DFT results

crystal; symmetry; theory; remark; stiffness matrix element C11 [GPa]; stiffness matrix element C12 [GPa]; stiffness matrix element C13 [GPa]; stiffness matrix element C33 [GPa]; stiffness matrix element C44 [GPa]; stiffness matrix element C66 [GPa]
BRe3; Cmcm; HSE06+D3; from a calculation that gave no moduli; 688; 310; 318; 660; -30.9; 281
NaBH4; P42/nmc; revPBE+D3; in the model cell's axes, which needn't be the real crystal's; 47.0; 9.7; 9.3; 52.4; 9.4; 13.2